{"compound": "ScW2C", "space_group": "I4/mmm", "method": "r²SCANh", "computed band-gap energy [eV]": 0.00}
{"compound": "TlGa2VSe6", "space_group": "P1, triclinic", "method": "HSE", "computed band-gap energy [eV]": 1.45}
{"compound": "Sr2(BN2)(N3)", "space_group": "R-3m, rhombohedral", "method": "r²SCAN", "computed band-gap energy [eV]": 2.53}
{"compound": "molybdenum(IV) selenide", "space_group": "P31m, trigonal", "method": "HSE", "computed band-gap energy [eV]": 1.00, "lab value": "MoSe2 (2H, P63/mmc): band gap = 1.1 eV (indirect)"}
{"compound": "LiCuTe", "space_group": "P4/nmm, tetragonal", "method": "HSE", "computed band-gap energy [eV]": 2.03}
{"compound": "Nb6PbSb", "space_group": "Pm-3, cubic", "method": "r²SCAN", "computed band-gap energy [eV]": 0.00}
{"compound": "BiSBr", "space_group": "Pnma", "method": "HSE", "computed band-gap energy [eV]": 2.64, "lab value": "optical gap = 1.96 eV (optical absorption)"}
{"compound": "RhNbO4", "space_group": "I4_1md, tetragonal", "method": "HSE", "computed band-gap energy [eV]": 2.52}
{"compound": "cubic perovskite barium bismuth oxide", "method": "r²SCAN", "computed band-gap energy [eV]": 0.00}
{"compound": "Rb2PtP2", "space_group": "Cmcm, orthorhombic", "method": "HSE", "computed band-gap energy [eV]": 1.60}
{"compound": "Cs2PdCl6", "space_group": "Fm-3m", "method": "HSE", "computed band-gap energy [eV]": 2.48}
{"compound": "NaLiHgS2", "space_group": "P3m1, trigonal", "method": "evGW0", "computed band-gap energy [eV]": 2.18}